DFT results

compound  symmetry  functional  remark  highest zone-center phonon frequency [cm⁻¹]
CsMgBi  P4/nmm  PBEsol  without LO-TO splitting  237
Zn₂Ga₃Al₃  Immm  PBEsol  without LO-TO splitting  249
W₃S₄Te₂  Cm  SevenNet-0+D3(BJ) (machine-learned potential)  without LO-TO splitting  401
V4MoPt5  P4/mmm  MACE-MPA-0 (machine-learned potential)  without LO-TO splitting  253
MgBe₂Zn₂S₅  R3m  SevenNet-l3i5 (machine-learned potential)  without LO-TO splitting  620
AgCu₂PSe₄  I4̄2m  PBEsol  without LO-TO splitting  358
Mg₂Pd₅Al  Pbam  PET-OMat-S (machine-learned potential)  without LO-TO splitting  309
Pd₃In₂Sb  Cmcm  PET-OMat-S (machine-learned potential)  without LO-TO splitting  207
Cu₂SiTe₃  Fdd2  PBEsol  without LO-TO splitting  359
RhCo₄  I4/mmm  PBEsol  without LO-TO splitting  269
WRh  P4/mmm  PET-OMAD-S (machine-learned potential)  without LO-TO splitting  189
CuMoO4  Cmcm  PET-OMat-S (machine-learned potential)  without LO-TO splitting  887